{"formula": "Cs2AuMnBr6", "sg": "I4/mmm", "xc": "r²SCAN", "largest on-site spin moment [μB]": 4.012}
{"formula": "Pb₅SnS₂Te₄", "sg": "Pm", "case": "neutral S-on-Te antisite (site 1 of 4), 24-atom supercell, referenced to the pure elements", "xc": "LDA", "remark": "doubtful: it includes the strain energy of another functional's geometry", "formation energy E_f [eV]": -0.05}
{"formula": "CaMg₂CdTe₄", "sg": "I4/mmm", "xc": "r²SCAN", "cell volume per atom [Å3/atom]": 28.6}
{"formula": "(112̄0)-oriented Rb₃OI surface", "sg": "P6₃/mmc", "case": "7.7 Å thick", "xc": "PBEsol", "E_surf [J m⁻²]": 0.11}
{"formula": "stannite Cu₂ZnGeTe₄", "case": "Ni substitutional on Ge, 1 in every 4 substituted", "xc": "LDA", "remark": "doubtful: it includes the strain energy of another functional's geometry", "substitution energy E_sub [eV]": 0.40}
{"formula": "Pt4Cu", "sg": "I4/m", "case": "(101) surface, 9.8 Å film", "xc": "MS-B86bl", "density of electronic states g(E) within roughly 0.2 eV on either side of the Fermi level [states/eV per atom]": 1.417}
{"formula": "Ni₅AlSe₂", "case": "neutral Ni-on-Al antisite in a sheet, calculated in a cell of 32 atoms", "xc": "r²SCAN", "remark": "doubtful", "cell spin magnetic moment [μB]": 6.033}
{"formula": "InSn", "sg": "Pmmn", "case": "Zn substituting for In, 12.5% Zn", "xc": "HSE06", "density of electronic states g(E) within roughly 0.4 eV on either side of the Fermi level [states/eV per atom]": 0.413}
{"formula": "Cu₂ZnHfS₄", "sg": "P4̄2m", "xc": "SevenNet-0 (machine-learned potential)", "E_f [eV per atom]": -0.78}
{"formula": "(010)-oriented Y₃Sc₂InN₆ surface", "sg": "Cmmm", "case": "14.2 Å thick", "xc": "r2SCAN+D3(BJ)-ATM", "E_surf [J m⁻²]": 1.31}
{"formula": "alpha-LiGaO₂", "sg": "R3̄m", "measured": "LiGaO2 (Pna21): refractive index 1.7791 (single crystal, at 500 nm, greatest principal value)", "xc": "G0W0+BSE", "real part of the complex refractive index at 589 nm with excitonic effects": 1.941}
{"formula": "In2GaAlN4", "sg": "Amm2", "case": "neutral In vacancy, 32-atom cell", "xc": "PBEsol", "computed HOMO-LUMO gap [eV]": 0.000}
{"formula": "SrNi2V2O8", "sg": "R-3", "case": "neutral V vacancy, 52-atom cell", "xc": "PBEsol", "cell spin magnetic moment [μB]": 0.997, "largest on-site spin moment [μB]": 1.279}
{"formula": "RhCoZnAl", "sg": "F-43m", "xc": "SevenNet-l3i5 (machine-learned potential)", "lowest zone-centre optic mode frequency (negative when imaginary) [cm⁻¹]": 165.7}
{"formula": "(001)-oriented Zr₅S₂ surface", "sg": "C2/c", "case": "6.4 Å thick", "xc": "r2SCAN+SOC", "electron work function [eV]": 3.49}
{"formula": "Ti3Rh", "sg": "Cmcm", "case": "(001) surface, 4.4 Å film", "xc": "r²SCAN", "density of electronic states g(E) within roughly 0.2 eV on either side of the Fermi level [states/eV per atom]": 1.406}
{"formula": "NiCuSn₆", "sg": "R3̄", "xc": "PBEsol", "computed energy band gap [eV]": 0.00}
{"formula": "SrCaAgBi", "sg": "F4̄3m", "case": "neutral Ag-on-Ca antisite, calculated in a cell of 32 atoms", "xc": "r²SCAN", "average outward relaxation of the first-neighbor shell around the defect [Å]": -0.047, "maximum atomic displacement in the host lattice [Å]": 0.078}
{"formula": "ordered Ta₀.₅Nb₀.₅Sn₂", "sg": "I4/mcm", "case": "As substitutional on Sn, 1 in every 16 substituted", "xc": "PBEsol+SOC", "remark": "doubtful: it includes the strain energy of another functional's geometry", "substitution energy E_sub [eV]": -0.22}
{"formula": "(101̄0)-oriented Cu₃Sn₂Bi surface", "sg": "P6₃/mmc", "case": "10.9 Å thick", "xc": "PBEsol", "electron work function [eV]": 4.32}
{"formula": "ilmenite NiTiO₃", "case": "Mo substitutional on Ti, with 12.5% molybdenum", "xc": "r2SCAN0", "remark": "not the ground state; doubtful", "computed maximum bandgap in the neighbourhood of the Fermi energy [eV]": 2.779, "computed HOMO-LUMO gap [eV]": 2.779, "cell spin magnetic moment [μB]": 14, "largest on-site spin moment [μB]": 1.759}
{"formula": "ZrMn6AlIn3Sn2", "sg": "P-6m2", "xc": "PET-OMat-S (machine-learned potential)", "E_f [eV per atom]": -0.03}
{"formula": "Hf₂Ti₅N₇", "sg": "R3̄m", "xc": "r2SCAN+rVV10", "E_f [eV per atom]": -1.98}
{"formula": "(100)-oriented ordered ZnSn₀.₅Ge₀.₅As₂ surface", "sg": "I4̄", "case": "8.6 Å thick", "xc": "HSE06", "computed smallest direct gap [eV]": 0.940}
{"formula": "(112̄0)-oriented TiVC₂ surface", "sg": "P6₃/mmc", "case": "4.5 Å thick", "xc": "HSEsol", "density of electronic states g(E) within roughly 0.2 eV on either side of the Fermi level [states/eV per atom]": 0.342}
{"formula": "(001)-oriented Fe₃N₂ surface", "sg": "Pnma", "case": "22.0 Å thick", "xc": "SevenNet-l3i5 (machine-learned potential)", "E_surf [J m⁻²]": 1.35}
{"formula": "Mg2Y3", "sg": "P4/mmm", "xc": "MEAM (force field)", "bulk modulus B_0 [GPa]": 45}
{"formula": "(112̄0)-oriented Sc₄NiCu₂Ga surface", "sg": "R3̄m", "case": "6.8 Å thick", "xc": "HSE06", "electron work function [eV]": 3.63}
{"formula": "Ba2RhBiN", "sg": "P4/mmm", "case": "O substituting for N, 1 in 6", "xc": "PBEsol", "substitution energy E_sub [eV]": -2.41}
{"formula": "LaInO3", "sg": "P63/mmc", "case": "Sr substituting for La, 1 in 6", "xc": "r2SCAN+D3(BJ)-ATM", "cell spin magnetic moment [μB]": 1, "largest on-site spin moment [μB]": 0.083}
{"formula": "La2IrSn8", "sg": "Cmmm", "xc": "optB88-vdW", "density of electronic states g(E) within roughly 0.4 eV on either side of the Fermi level [states/eV per atom]": 0.450}
{"formula": "PtPdGe", "sg": "P4/nmm", "xc": "MGGAC", "density of electronic states g(E) within roughly 0.4 eV on either side of the Fermi level [states/eV per atom]": 0.209}